Ga$_3$O$_6$Sc in P2$_1$/m / r²SCAN / formation energy -2.5 eV per atom
Ga$_2$Ir$_3$O$_{12}$Ti in Cmmm / r²SCAN / formation energy -1.6 eV per atom